DFT results

GaSF, neutral sulfur vacancy defect in a sheet, 48-atom cell by r²SCAN+D3(BJ) (remark: doubtful) => ionization energy 6.81 eV
Y6PSe3S2 [C2/m], (010) surface, 17.7 Å film by HSE06 (remark: doubtful: it includes the strain energy of another functional's geometry) => surface energy 0.98 J/m2
MnFeAu4Pd3 [Cm, monoclinic] by r2SCAN => mean distance from Mn to its 12 nearest neighbours 2.826 Å, mean distance from Fe to its 12 nearest neighbours 2.802 Å
Ni2CuAl3 [P4/mmm], (110) surface, 4.1 Å film by HSE03 (remark: doubtful: it includes the strain energy of another functional's geometry) => surface energy 1.51 J/m2
Pt7Ag5 [P2/m], (100) surface, 11.9 Å film by HSE06 => density of states within about 0.2 eV of the Fermi level 0.441 states/eV per atom
Ti2CAs (11-20) [R-3m, rhombohedral], 4.8 Å film by BEEF-vdW => density of states within about 0.2 eV of the Fermi level 0.565 states/eV per atom
Al4B2As3Sb3 [Cm, monoclinic] by PBEsol (remark: doubtful: it relaxed to a cell whose proportions differ from the given one's by over 8%) => calculated gap between filled and empty levels 0.156 eV
NbMnCoGa (110) [F-43m, cubic], 4.2 Å film by LDA => work function 4.33 eV
TiMo3S6Se2 [Pmm2, orthorhombic], neutral sulfur vacancy defect (next to 2 Mo and 1 Ti), 24-atom cell by HSE06+D3(BJ) => density of states within about 0.4 eV of the Fermi level 0.110 states/eV per atom
KRh2P2 (100) [I4/mmm, tetragonal], 7.8 Å film by MS-B86bl => density of states within about 0.2 eV of the Fermi level 0.676 states/eV per atom
KNbO3 [Amm2, orthorhombic], calcium-on-potassium substitution, 1 in 6 by r2SCAN => substitution energy -1.82 eV
In2Ga3P3S3 [Pm], neutral P vacancy (next to 4 Ga), 33-atom cell, from the pure elements by PBEsol => formation energy 3.30 eV
Ca2Zn3Al (010) [Cm, monoclinic], 8.9 Å film by HSE06 => calculated band gap 0.00 eV
BaRh2In [R-3m], (10-10) surface, 6.7 Å film by PBEsol => work function 3.35 eV
Y4ZnSe3 [Pm-3m, cubic], neutral selenium interstitial, 32-atom cell, from the pure elements by rev-vdW-DF2 (remark: doubtful: it includes the strain energy of another functional's geometry) => formation energy 0.12 eV
Sr4Mg2In6Al7Cd [P-42m, tetragonal], far pair by r2SCAN => density of states within about 0.4 eV of the Fermi level 0.258 states/eV per atom
Pt2NiAgAl6 [P3m1, trigonal] by r2SCAN => formation energy -0.70 eV/atom
Ca3AuSn3Ge2 [P31m, trigonal], neutral germanium vacancy defect, 27-atom cell by r2SCAN => mean outward shift of the defect site's first shell of neighbours -0.005 Å, largest shift of a host atom 0.125 Å
CdIn2SeTe3 [P1, triclinic], zirconium-on-indium substitution (site 1 of 2), 1 in 10 by r2SCAN => net spin moment of the cell 1 μB, largest spin moment on one atom 0.492 μB
Cs2GeAs2 [Ibam, orthorhombic], neutral cesium vacancy defect, 30-atom cell by r2SCAN => mean outward shift of the defect site's first shell of neighbours -0.061 Å, largest shift of a host atom 0.348 Å
TaMoS3Se [Cm, monoclinic], iodine-on-sulfur substitution (site 1 of 3), 1 in 18 by PET-MAD-S 1.6 (machine-learned potential) (remark: doubtful: it includes the strain energy of another functional's geometry) => substitution energy 0.89 eV
ordered Sn0.5Ge0.5Te (100) [Fdd2, orthorhombic], 10.8 Å film by PBEsol => surface energy 0.40 J/m2
BaVS3, slab cut parallel to the (110) plane, about 11 Å thick, with Se for the outermost S by SOGGA => net magnetic moment 0.09 μB/atom
TiMnIrZn (110) [F-43m, cubic], 4.2 Å film by r2SCAN (remark: doubtful) => net magnetic moment 0.74 μB/atom